Computed values

PET-MAD-S 1.6 (machine-learned potential) gives Rb4GaVF12 (space group No. 164) (under uniaxial strain of -1.5% in the [0001] direction) a strain energy per atom of 0.273 meV atom⁻¹ and an axial stress under uniaxial loading (tensile positive) of -0.320 GPa.
SevenNet-l3i5+D3(BJ) (machine-learned potential) predicts that willemite-II silicon nitride ((111)-plane biaxial strain: +0.5%) has a strain energy per atom of 0.911 meV atom⁻¹ and an average in-plane normal stress (+ tensile, − compressive) of 3.024 GPa.